First-principles data

| Crystal | Space group | Case | Method | Result |
|---|---|---|---|---|
| CsH7 | P213 | - | r2SCAN | ΔHf 0.0 eV/atom |
| iron monosilicide | P21/c | treated as non-magnetic | r2SCAN | average volume per atom 11 Å³ per atom |
| Sr(OH)F·2H2O | Pmc21 | - | r2SCAN+rVV10 | mass per unit volume 2.78 g/cm3; energy of cohesion 4.06 eV/atom |
| inverse perovskite potassium auride oxide | - | - | HSE06 | computed energy gap 1.5 eV |